## rock-salt InAs (Fm-3m)
GFN1-xTB (tight binding) results
single-crystal elastic constant C11: 295.5 GPa
single-crystal elastic constant C12: -7.97 GPa
single-crystal elastic constant C44: -5.66 GPa

## Sc2RuCu (Fm-3m)
r2SCAN+SOC results
electronic DOS in a window of about ±0.2 eV centered on the Fermi energy: 0.532 states/eV per atom
mean Fermi speed: 5.645 10⁵ m/s